DFT results

r2SCAN+rVV10 with HSE06 band edges predicts that the Pd(111)/YTaO4(−111) interface has an electron Schottky barrier of 2.55 eV.
r2SCAN with HSE06 band edges gives the interface between Au3Cu and InGaAs2(001) (remark: this method failed its lab check) an electron Schottky barrier of 0.08 eV and a hole Schottky barrier of 0.43 eV.
r2SCAN+rVV10 with HSE06 band edges predicts that TaC(100) (Fm-3m) on a SrTe(100) (Fm-3m) substrate (remark: this method failed a lab check: a barrier's change between two metals on one substrate) has an electron Schottky barrier of 0.83 eV and a hole Schottky barrier of 1.37 eV.
r2SCAN+rVV10 with HSE06 band edges gives I4/mcm Hf2Si(101) on Pna21 ZnSiN2(010) (remark: this method failed a lab check: a barrier's change between two metals on one substrate) an electron Schottky barrier of 2.35 eV and a hole Schottky barrier of 2.53 eV.